DFT results

Crystal & Space group & System & Functional & Remark & Result & observed \\
\hline
CaGaAl$_{2}$As & No. 156 & -3% uniaxial strain along [0001] & PW91 & - & volume 21.9 Å³ per atom & - \\
ordered CdS$_{0.5}$Se$_{0.5}$ & No. 160 & R3m order with 12% unlike pairs & GGA-PBE & - & formation energy -0.62 eV per atom & - \\
SrHg$_{4}$S$_{5}$ & No. 166 & - & PET-OMAD-S (machine-learned potential) & without LO-TO splitting & highest zone-center phonon 252 cm⁻¹ & - \\
Ta$_{2}$TiCo$_{9}$ & No. 164 & +2.4% uniaxial strain along [0001] & GGA-PBE & - & volume 12.0 Å³ per atom & - \\
ZrVN2 & P4/mmm & - & GGA-PBEsol & - & volume 10.4 Å³ per atom & - \\
ordered AlP$_{0.5}$Sb$_{0.5}$ & No. 156 & - & GW (G₀W₀@PBE) & - & calculated smallest direct gap 0.797 eV & - \\
Al4HfZrC5 & R3m & -0.75% biaxial strain in the (0001) plane & r²SCAN & - & density of states within about 0.4 eV of the Fermi level 0.146 states/eV per atom; energy relative to the unstrained cell 2.124 meV/atom; mean in-plane stress, positive in tension -3.854 GPa & - \\
rock-salt titanium(IV) carbide & - & - & LDA & - & bulk modulus 291 GPa & bulk modulus = 247 GPa (initial value from lattice parameter compression, shock-based marker pressure scale, high-pressure X-ray diffraction) \\